According to RPBE on r2SCAN+rVV10 geometries, a short-circuited TiN(111)/Hf0.5Zr0.5O2(001)/TiN(111) capacitor with a polar Pca2_1 film and Ti-terminated electrodes (t = 8 cation layers, ordered alloy, B1 TiN strain-matched to the film, abrupt monodomain model, P = 0 for cubic fluorite, 1/2 excess N per outermost cation at the top interface, P pointing from top to bottom) (remark: not checked against measurements; the film became distorted at an interface; the reference film became distorted at an interface; includes any change in the interface's reconstruction) has an energy change from the stoichiometric interface (relative to N2 at 0 K, uncorrected) of -2.92 eV per N added. At the LDA on r2SCAN+rVV10 geometries level, a short-circuited metal-insulator-metal stack (metal: Al(111), insulator: wurtzite Al0.67Sc0.33N(0001)) (8 cation planes thick, ordered alloy with zigzag chains of the rarer cation, fcc Al strained to fit the film, abrupt single-domain model, with 1 N added for each outermost cation at its top interface, polarized away from the top interface) (remark: not checked against measurements; an electrode reconstructed; an electrode reconstructed in the reference capacitor; includes any change in the interface's reconstruction) shows an energy change from the stoichiometric interface (relative to N2 at 0 K, uncorrected) of -3.01 eV per N added. According to PBEsol with a finer k-mesh on r2SCAN+rVV10 geometries, a shorted capacitor of wurtzite Al0.67Sc0.33N (0001) between Ti-ended TiN(111) electrodes (8 cation planes thick, ordered alloy with zigzag chains of the rarer cation, rock-salt TiN strained to fit the film, single domain, with 1/3 N added for each outermost cation at its top interface, polarized toward the top interface) (remark: not checked against measurements; the electrode is strained by up to 5.6%; includes any change in the interface's reconstruction) has an energy change from the stoichiometric interface (relative to N2 at 0 K, uncorrected) of -2.07 eV per N added.